Computed values

am-InGaZnO4, In atom (neighbours O at 2.15, 2.16, 2.20, 2.21, 2.26 and 2.35 Å; nearest metal Zn at 3.16 Å; 5.27 Å from the defect) at an O vacancy (charge +1; the missing O was bonded to 2 In and 2 Zn; nearest metals Zn at 1.9 Å, In at 2.1 Å, In at 2.4 Å, Ga at 3.0 Å and Zn at 3.4 Å); HSE06 on r2SCAN geometries (remark: a learned potential made the glass; it may ionize in a larger cell; this form is never the stable one in HSE06); net s spin on the atom (in its PAW sphere) 0.003 electrons; net p spin on the atom (in its PAW sphere) 0.000 electrons; net d spin on the atom (in its PAW sphere) 0.000 electrons